Simulation summary

Compound & Symmetry & System & Theory & Remark & Result & lab value \\
\hline
(001) monoclinic MoTa2Ge2Si4 surface & C2 & 13.2 Å thick & r2SCAN & - & average nearest-neighbor distance 2.536 angstrom; film thickness measured between the outermost atomic centers 11.49 angstrom; minimum interatomic distance 2.496 angstrom & - \\
monoclinic SnInI3 & C2/m & - & HSE06 & - & a 15.53 angstrom; unit cell dimension b 4.618 angstrom; c-axis length 12.75 angstrom; density 4.654 g/cc; average nearest-neighbor distance 3.158 angstrom; ∠(a, c) of the conventional cell 106.6 degrees & - \\
(010) orthorhombic LaBa2O3 surface & Immm & 10.6 Å thick & BEEF-vdW & - & near-Fermi-level density of states (DOS, window half-width ≈ 0.2 eV) 0.442 states/eV per atom & - \\
tetragonal SnAg2MgS4 & P-42m & silver-site cadmium, 1 of 8 replaced & PBEsol & - & substitution energy -0.39 eV & - \\
tetragonal Ru2LaSrGe2 & P4mm & - & HSEsol & - & near-Fermi-level density of states (DOS, window half-width ≈ 0.4 eV) 0.519 states/eV per atom & - \\
orthorhombic FeZrHf2 & Cmc21 & - & vdW-DF2 & - & near-Fermi-level density of states (DOS, window half-width ≈ 0.4 eV) 1.221 states/eV per atom & - \\
Al2Ni2Co & - & slab model of the (001) surface, thickness: approx. 7 Å, indexing: ordered cell, substitution: Cu for outermost Ni & HSE12s & - & magnetization M 0.27 μB per atom & - \\
rhombohedral In3AlGe4O14 & R-3m & - & MACE-MPA-0 (machine-learned potential) & - & bulk modulus K 187 GPa & - \\
hexagonal YH3O3 & P63/m & (0001) surface, 5.2 Å film & SCAN & - & ionization potential (IP) 5.76 eV & - \\
(110) anatase-type TaNO surface & - & 9.7 Å thick & r2SCAN & - & CBM depth below vacuum 4.11 eV & - \\
BaRuPtO6 & P312 & (11-20) surface, 7.9 Å film & HSE06 & - & maximum site-projected spin moment 0.908 Bohr magnetons & - \\
(001) tetragonal Sn4S5 surface & I4/m & 5.5 Å thick & LDA & - & WF 4.83 eV & - \\
RuAl2 & Fddd & Os substituting for Ru, 1 in 8 & HSE06 & doubtful: it includes the strain energy of another functional's geometry & substitution energy 0.53 eV & - \\
(010) monoclinic Al6Cu2AgNi surface & Cm & 6.2 Å thick & HSE06 & - & WF 4.60 eV & - \\
orthorhombic ReMoS2Te2 & Imm2 & neutral vacancy on the molybdenum sublattice, 24-site supercell & LAK & - & near-Fermi-level density of states (DOS, window half-width ≈ 0.4 eV) 0.380 states/eV per atom & - \\
(100) tetragonal ZnAgPO4 surface & I-4 & 7.7 Å thick & HSE06 & - & calculated band gap Eg 3.86 eV & - \\
rhombohedral Ta5Hf2C7 & R-3m & carbon-site boron (site 4 of 4), dopant: B, 14.3% & PBEsol & - & near-Fermi-level density of states (DOS, window half-width ≈ 0.4 eV) 0.283 states/eV per atom & - \\
monoclinic GaSc3N4 & C2/m & neutral vacancy on the nitrogen sublattice (next to 1 Ga and 5 Sc), supercell size: 32 atoms, reference: pure elements & PET-OMat-S (machine-learned potential) & - & E_f 3.18 eV & - \\
(110) tetragonal CuY2Ca surface & P4/mmm & 12.4 Å thick & HSEsol+SOC & - & near-Fermi-level density of states (DOS, window half-width ≈ 0.2 eV) 0.706 states/eV per atom & - \\
tetragonal Al3NiRh2 & P4/mmm & - & HSE12s & - & near-Fermi-level density of states (DOS, window half-width ≈ 0.4 eV) 0.260 states/eV per atom & - \\
(10-10) hexagonal Na3Ba3As2Bi surface & P-62m & 14.2 Å thick & HSE06 & - & average nearest-neighbor distance 3.130 angstrom; film thickness measured between the outermost atomic centers 13.23 angstrom; minimum interatomic distance 2.924 angstrom & - \\
VMnAl2 & F-43m & - & r2SCAN+SOC & - & hole effective mass (harmonic mean over directions) 0.488 m₀ & - \\
monoclinic Sn4RhCo5Sc4 & Pm & - & PBEsol & - & near-Fermi-level density of states (DOS, window half-width ≈ 0.4 eV) 0.721 states/eV per atom; mixing energy relative to Sc2Rh3Sn2 and Sc2Co3Sn2 in the R3m structure 4.208 meV/atom & - \\
Sn3Ge2Si7 & P3m1 & Pb substituting for Sn (site 3 of 3), 1 in 9 & WC & doubtful: it includes the strain energy of another functional's geometry & substitution energy 0.73 eV & - \\
tetragonal AgYLaCa & P4mm & - & HSE06 & - & near-Fermi-level density of states (DOS, window half-width ≈ 0.2 eV) 0.967 states/eV per atom & - \\
orthorhombic Ag2MgTeSe4 & Imma & - & PET-OMat-S (machine-learned potential) & without LO-TO splitting & maximum zone-center phonon frequency (no LO-TO splitting) 221 cm⁻¹ & - \\
orthorhombic Sc3Te4 & Pbam & tellurium-site sulfur (4-fold site), 1 of 16 replaced & OFR2 & - & near-Fermi-level density of states (DOS, window half-width ≈ 0.4 eV) 0.412 states/eV per atom & - \\
rhombohedral Fe3S8 & R-3 & neutral vacancy on the sulfur sublattice (4-fold site), S-rich environment, 33 atoms per supercell & PBEsol & - & E_f 3.71 eV & - \\
triclinic CdBaP2O7 & P-1 & barium-site lutetium, 1 of 4 replaced & r2SCAN & - & a 5.786 angstrom; unit cell dimension b 7.008 angstrom; c-axis length 7.461 angstrom; ⟨d⟩ from the doped site to its 10 NNs 2.651 angstrom; relative variation of the volume per atom -1.277 % & - \\
triclinic Sn2GeTe4 & P-1 & neutral vacancy on the germanium sublattice, 35-site supercell & HSE06 & - & near-Fermi-level density of states (DOS, window half-width ≈ 0.4 eV) 0.331 states/eV per atom & - \\
zinc-blende AlAs & F-43m & neutral As vacancy, 54-atom cell & PBEsol+D3 & doubtful: the moment doesn't fit the electron count, so bands are partly filled on this k-mesh & calculated largest energy gap near the Fermi level 0.766 eV; calculated HOMO-LUMO energy gap ΔEHL 0.000 eV & undoped AlAs (F-43m): band gap = 2.17 eV (indirect, approximate) \\
AlCu & - & (010) film, about 8 Å thick (on the ordered crystal's own axes), with In for the outermost Al & optB86b-vdW & - & near-Fermi-level density of states (DOS, window half-width ≈ 0.2 eV) 0.420 states/eV per atom & - \\